DFT results

At the DD-r2SCAN level, N on O's site next to Ta on Hf's site in monoclinic HfO2 (space group P21/c) (on the O site with 3 Hf neighbours at a mean 2.08 Å, net spin 0 μB at charge +2 and 1 μB at charge +1) (remark: one charge is never the lowest (negative U)) shows a mass-weighted displacement ΔQ between the charge states (+2/+1) of 6.30 amu^½ Å and a largest displacement of an atom between the charge states (+2/+1) of 0.98 Å. At the HSE06-D3(BJ)//r2SCAN+rVV10 with a ωB97M-V cluster correction level, the reaction ZrCp(NMe2)3 → Zr(C5H5)(NMe2)2* + NMe2* (dissociative adsorption) on adsorbate-free α-quartz SiO2(0001) slab capped by siloxane linkages (simulation box cross-sectional area: 1.44 nm2) (remark: not checked against measurements; another bond may react more easily; may be largely strain) shows a reaction energy (from the separated reactants to the product) of 1.99 eV.